Computed values

Hg₅Na [Immm, No. 71] / DFT (r2SCAN) / formation enthalpy: -0.14 eV per atom
Ti₇Hf₃O₂₀ [P2/c, No. 13] / HSEsol / formation enthalpy: -3.41 eV per atom
Ba2PbBi2 [Immm] / r²SCAN+rVV10 / formation enthalpy: -0.90 eV per atom
Mg₂SrF₆ [Pnma, No. 62] / DFT (r2SCAN) / formation enthalpy: -3.96 eV per atom
orthorhombic perovskite RuNdO₃ / DFT (r2SCAN) / formation enthalpy: -2.36 eV per atom
CuErO₂ [R3̄m, No. 166] / r²SCAN+U / formation enthalpy: -2.73 eV per atom
Y₁₄N₉S₅ [R3̄m, No. 166] / DFT (r2SCAN) / formation enthalpy: -2.07 eV per atom
LiTi4N4 [I4/m] / DFT (r2SCAN) / formation enthalpy: -1.67 eV per atom
ReCa₂C₂ [Pnma, No. 62] / DFT (r2SCAN) / formation enthalpy: -0.13 eV per atom
AlBe₂MgAgTe₅ [C2, No. 5] / r²SCAN+rVV10 / formation enthalpy: -0.51 eV per atom
HgMg₃S₄ [P4̄3m, No. 215] / hybrid DFT (HSE06) / formation enthalpy: -1.24 eV per atom
Ga₂LiCsS₂Cl₄ [P3₁, No. 144] / hybrid DFT (HSE06) / formation enthalpy: -1.45 eV per atom
Ru₈LiN [P3m1, No. 156] / DFT (r2SCAN) / formation enthalpy: -0.01 eV per atom
Pt₅SbSe₃ [P1̄, No. 2] / DFT (r2SCAN) / formation enthalpy: -0.37 eV per atom
Fe3Co2Al [P-3m1] / DFT (r2SCAN) / formation enthalpy: -0.25 eV per atom
YRhB2O6 [C2/c] / DFT (r2SCAN) / formation enthalpy: -2.50 eV per atom
LuTa7O19 [P-6c2] / DFT (r2SCAN) / formation enthalpy: -3.18 eV per atom
Cs₂PtC₁₈H₁₈Br₆ [P3̄m1, No. 164] / r²SCAN+rVV10 / formation enthalpy: -0.33 eV per atom
Dy3BeZrS7 [P63] / r²SCAN+rVV10 / formation enthalpy: -2.02 eV per atom
Al₃Os₂MnGe₂ [P4/mmm, No. 123] / DFT (r2SCAN) / formation enthalpy: -0.31 eV per atom
Ni₃Ca₂LiH₉ [P3̄m1, No. 164] / DFT (PBEsol) / formation enthalpy: -0.48 eV per atom
FeO2 [I41/amd] / DFT (r2SCAN) / formation enthalpy: -1.25 eV per atom
PdBaF₅ [C2/c, No. 15] / DFT (r2SCAN) / formation enthalpy: -2.69 eV per atom
Bi₃SnAs₆ [R3m, No. 160] / r²SCAN+rVV10 / formation enthalpy: 0.00 eV per atom